DFT results

monoclinic hafnium(IV) oxide in P2₁/c, monoclinic, Zr-for-Hf substitution neighboring an O vacancy, 4-fold Hf-coordinated O site, mean distance 2.20 Å, total magnetic moment 1 μB for q = +1 and 0 μB for q = 0, metastable configuration for q = +1
functional: HISS
remark: such barriers missed their lab check, and real ones can be far lower
classical barrier to electron trapping by the defect in charge state +1, from configuration-coordinate curves: 0.41 eV
Marcus-theory energy barrier to electron capture, initial charge +1: 0.38 eV

β-trisilicon tetranitride, C at an interstitial site, net spin moment: 1 μB for charge -1, 0 μB for charge -2, metastable defect configuration for charge -2
functional: DD-r²SCAN
remark: one vibration describes it poorly; from an extrapolated curve; such barriers missed their lab check, and real ones can be far lower
E_b,p (classical, CC diagram, q = -2 before capture): 2.37 eV

diamond cubic elemental silicon in Fd-3m, cubic, substitutional Pd, total magnetic moment 1 μB for q = +1 and 0 μB for q = 0
functional: DFT (r2SCAN)
remark: the spin is unsure; from an extrapolated curve; such barriers missed their lab check, and real ones can be far lower
E_b,p (classical, CC diagram, q = 0 before capture): 0.03 eV